DFT results

According to r²SCAN, the (010) surface of Sc5HfZn6 (space group Cmmm) (7.0 Å film) has a DOS near EF (about ±0.2 eV) of 0.911 states/eV per atom.

According to LDA, TiRuRhZn (space group F-43m) has a DOS near EF (about ±0.2 eV) of 0.817 states/eV per atom and an average electron speed at the Fermi level of 3.391 10⁵ m/s.

At the MS1 level, PtAl4Ge (space group P4/mmm) shows a DOS near EF (about ±0.2 eV) of 0.226 states/eV per atom.

According to r²SCAN, WMoCrC3 (space group P3m1) has a DOS near EF (about ±0.2 eV) of 0.212 states/eV per atom.

According to PBEsol, ordered Ga0.25Al0.75P0.25Sb0.75 (space group R3m) has a DOS near EF (about ±0.2 eV) of 0.042 states/eV per atom, a G_Hill of 29.98 GPa, an E_Hill of 76.56 GPa, an elastic stiffness c11 of 98.60 GPa, an elastic stiffness c12 of 36.76 GPa and an elastic stiffness c13 of 32.06 GPa.

According to HSE06, Ca2In2Bi3 (space group C2/m) has a DOS near EF (about ±0.2 eV) of 0.196 states/eV per atom.

According to HSE06, the (001) surface of ScAu8Ga2 (space group P-1) (14.8 Å film) has a DOS near EF (about ±0.2 eV) of 0.266 states/eV per atom.

According to AM05, a film with its surfaces parallel to the (110) planes of SrCa2Al (~8 Å thick, indexed on the ordered crystal's axes, outermost Ca replaced by Y) has a DOS near EF (about ±0.2 eV) of 1.178 states/eV per atom.

At the HSE06 level, the (111) surface of V (vanadium metal) (space group Im-3m) (slab thickness = 16.2 Å) shows a DOS near EF (about ±0.2 eV) of 1.066 states/eV per atom.

According to PBEsol, a film with its surfaces parallel to the (001) planes of PtCu2 (≈11 Å thick, Cu → Ag substitution at the outermost Cu sites) (remark: doubtful) has a DOS near EF (about ±0.2 eV) of 0.467 states/eV per atom.

According to BEEF-vdW, the (110) surface of Ca2PdAu (space group Fm-3m) (12.5 Å film) (remark: doubtful) has a DOS near EF (about ±0.2 eV) of 0.522 states/eV per atom.

At the HSE06 level, MnNi2Al3(110) surface (space group P4/mmm) (slab thickness = 4.0 Å) shows a DOS near EF (about ±0.2 eV) of 0.404 states/eV per atom, a DOS spin polarization near EF of -17.02 % and a largest atomic spin magnetic moment of 3.975 μ_B.

According to PBEsol, HfVAu4(101) surface (space group P4/mmm) (slab thickness = 9.6 Å) has a DOS near EF (about ±0.2 eV) of 0.762 states/eV per atom, a DOS spin polarization near EF of 18.40 % and a largest atomic spin magnetic moment of 2.038 μ_B.

According to r²SCAN, a (100) film of Pd4AgSn (about 8 Å thick (on the ordered crystal's own axes), with Cu for the outermost Pd) (remark: doubtful) has a DOS near EF (about ±0.2 eV) of 0.384 states/eV per atom.

According to r2SCAN+rVV10, La2YNi2B2N3 (space group I4/mmm) has a DOS near EF (about ±0.2 eV) of 0.444 states/eV per atom.

According to PBEsol, Ru3Rh3Co2(11-20) surface (space group R-3m) (slab thickness = 5.3 Å) has a DOS near EF (about ±0.2 eV) of 1.555 states/eV per atom, a DOS spin polarization near EF of -8.89 % and a largest atomic spin magnetic moment of 1.765 μ_B.

According to MS1, the (101) surface of Sc4ZrRu5 (space group P4/mmm) (12.5 Å film) has a DOS near EF (about ±0.2 eV) of 0.745 states/eV per atom.

According to r2SCAN+D3(BJ), CaAg2Zn2 (space group I4/mmm) has a DOS near EF (about ±0.2 eV) of 0.412 states/eV per atom.

According to HSE06, Ni2Si (dinickel silicide) (space group Fm-3m) has a DOS near EF (about ±0.2 eV) of 0.508 states/eV per atom and an average electron speed at the Fermi level of 6.488 10⁵ m/s.

At the PBEsol level, Zr2VCN2(010) surface (space group Imm2) (slab thickness = 9.0 Å) shows a DOS near EF (about ±0.2 eV) of 0.383 states/eV per atom.

At the r²SCAN level, Sc4Rh2NiGa(10-10) surface (space group R-3m) (slab thickness = 5.2 Å) shows a DOS near EF (about ±0.2 eV) of 0.739 states/eV per atom.

According to PBEsol, a film with its surfaces parallel to the (11-20) planes of Zr3C (≈8 Å thick, Zr → Ta substitution at the outermost Zr sites) has a DOS near EF (about ±0.2 eV) of 1.175 states/eV per atom.

At the r2SCAN+SOC level, Mo5Pt4(110) surface (space group I4/mmm) (slab thickness = 11.8 Å) shows a DOS near EF (about ±0.2 eV) of 0.996 states/eV per atom.

At the r2SCAN+D3(BJ)-ATM level, NbV2C (space group Cmcm) shows a DOS near EF (about ±0.2 eV) of 0.457 states/eV per atom.

According to r²SCAN, the (100) surface of V7Rh (space group I4/mmm) (8.4 Å film) has a DOS near EF (about ±0.2 eV) of 1.032 states/eV per atom.

According to r2SCAN+rVV10, PtNiCu3(010) surface (space group Imm2) (slab thickness = 3.5 Å) has a DOS near EF (about ±0.2 eV) of 0.666 states/eV per atom, a DOS spin polarization near EF of -44.23 % and a largest atomic spin magnetic moment of 0.805 μ_B.

At the LDA level, Ru3Ir (space group Pmmn) shows a DOS near EF (about ±0.2 eV) of 0.829 states/eV per atom.

At the PBEsol level, the (100) surface of LaCoPO (lanthanum cobalt phosphide oxide) (space group P4/nmm) (slab thickness = 7.8 Å) shows a DOS near EF (about ±0.2 eV) of 0.370 states/eV per atom and a largest atomic spin magnetic moment of 0.000 μ_B.

According to HSE03, a (10-10) film of VAl5 (about 13 Å thick ({11-20} on the underlying hexagonal axes), with In for the outermost Al) has a DOS near EF (about ±0.2 eV) of 0.376 states/eV per atom, a DOS spin polarization near EF of -18.43 % and a largest atomic spin magnetic moment of 2.706 μ_B.

At the HISS+SOC level, the (110) surface of Zr3Au (space group P4/mmm) (6.8 Å film) shows a DOS near EF (about ±0.2 eV) of 0.835 states/eV per atom.

According to HSE03, a film with its surfaces parallel to the (110) planes of LaSb (lanthanum monoantimonide) (≈15 Å thick, La → Y substitution at the outermost La sites) has a DOS near EF (about ±0.2 eV) of 0.406 states/eV per atom.

According to LDA, Ru2Rh(10-11) surface (space group P-3m1) (slab thickness = 9.2 Å) has a DOS near EF (about ±0.2 eV) of 1.407 states/eV per atom.